First-principles data

crystal	space group	case	method	remark	result
palladium silicide	P-62m	missing Si atom (v(Si)), site of multiplicity 2 and symmetry -6..	PBEsol + dilute-defect thermodynamics with r2SCAN vibrations	the same calculation in r2SCAN missed its lab check on diffusion in compounds; the vibrations may not be converged with the k-points; the crystal distorts easily, so it may depend on the cell; may be far off, as the crystal is nearly unstable	log10 of the equilibrium concentration per lattice site at 400 °C (stoichiometric crystal) -12.8; log10 of the equilibrium concentration per lattice site at 400 °C (0.2 at.% excess Pd) -5.4; log10 of the equilibrium concentration per lattice site at 400 °C (0.2 at.% excess Si) -20.2
gas-phase reaction ScEt3 + NH3 → ScEt2(NH2) + C2H6	-	-	transition-state theory on r2SCAN-D4//PBE0-D3(BJ)	not checked against measurements; the reactants first form a complex; the barrier from the reactants' complex may be much higher	log10 of the rate per molecule in s⁻¹ under 100 Pa of the co-reactant (400 °C) 6.4
Cl abstraction from adsorbed SiClOC(CH3)(CHC(CH3)(O)), giving SiOC(CH3)(CHC(CH3)(O))* + Cl*, on Ni/Si-terminated NiSi(111)	-	-	harmonic transition-state theory on RPBE//rev-vdW-DF2	-	log10 of the forward rate constant in s⁻¹ (200 °C) 4.9; log10 of the forward rate constant in s⁻¹ (300 °C) 6.2; log10 of the forward rate constant in s⁻¹ (400 °C) 7.2
gas-phase dissociative electron attachment e⁻ + Si(nBu)Cl2 → SiCl2⁻ + nBu	-	-	B2GP-PLYP-D3(BJ)//ωB97X-D3(BJ)	not checked against measurements	thermochemical threshold energy at 0 K 0.79 eV
Mg-doped polar orthorhombic Hf0.5Zr0.5O2 (Pca2₁) with Mg on 9.38% of cation sites and charge-compensating vacancies on 4.69% of O sites	-	stress-free, one quasi-random Zr15Hf14Mg3O61 cell	HSE06	not checked against measurements	lattice constant a 5.209 Å; lattice constant b 5.050 Å; lattice constant c 5.077 Å
reaction [Ge(OH)6]²⁻ + H3PO4 ⇌ [Ge(HPO4)(OH)4]²⁻ + 2 H2O in aqueous solution	-	ligand, in any protonation state: phosphate	r2SCAN-D4/SMD//B3LYP-D4 with no outer waters	not checked against measurements, and ωB97M-V/SMD's mean absolute error on binding constants is 8.1 log units	log10 of the equilibrium constant at 25 °C 22.8
clean Mo(110) surface	-	tricarbonyl(cycloheptatriene)molybdenum adsorbed on a full inhibitor layer of bis(dimethylamino)dimethylsilane (bound by SiMe2(NMe2)2 → SiC6H17N2* + ½ H2; 2.0 per nm²), 1.54 nm² cell	r2SCAN+rVV10	it binds more strongly between the inhibitors	shortest distance from the molecule's O to an inhibitor's H 2.41 Å; height of the precursor's Mo above the undisturbed layer's top heavy atom 2.0 Å; net Bader charge of the adsorbed molecule -0.38 e
clean Ru(0001) surface	-	F atom (in F5W; bonded to W, and to Ru of the surface; F-W 2.04 Å, F-surface Ru 2.27 Å; one of 2 alike) of the adsorbed product of the step WF6 → WF5* + F*, coverage 0.99 per nm²	RPBE ΔSCF on r2SCAN+rVV10 geometries	not checked against measurements; the product may have lower forms	core-level F 1s binding-energy shift (relative to F bonded to W in gaseous WF6, after adding the adsorbate-free surface's work function) -4.66 eV